Simulation summary

compound  symmetry  case  theory  result
Cs2CdCl3I  I4mm  -  DFT (PBEsol)  volume 36 Å³/atom
Ni₃AgN  Pm-3m, No. 221  (001) biaxial strain, ε = -3%  DFT (PBEsol)  lowest optical phonon at the zone centre (negative if imaginary) 121.7 cm⁻¹